{"formula": "α-quartz SiO2", "sg": "P3221", "case": "As on Si's site next to interstitial F, charge +1, spin 1/2, about C1 symmetry, nucleus: O with 2 Si at 1.60 to 1.62 Å, 4.06 Å from the atom with the most spin", "xc": "PBEsol on HSE06 geometries", "isotropic hyperfine parameter a for ¹⁷O [MHz]": -3.01, "anisotropic part b of the ¹⁷O hyperfine interaction (A∥ = a_iso + 2b) [MHz]": -6.28, "¹⁷O NQCC [MHz]": -4.83, "integrated spin magnetization in the atom's Voronoi volume [electrons]": 0.037}
{"formula": "alpha-Al₂O₃", "case": "Vac_Al–Si_Al complex, charge -1, spin 1/2, about C1 symmetry, nucleus: O with 3 Al at 1.87 to 1.99 Å, with the most spin", "xc": "r2SCAN on HSE06 geometries", "remark": "in a test radical the isotropic part was over 25% off the all-electron value", "isotropic hyperfine parameter a for ¹⁷O [MHz]": -92.3, "anisotropic part b of the ¹⁷O hyperfine interaction (A∥ = a_iso + 2b) [MHz]": -110}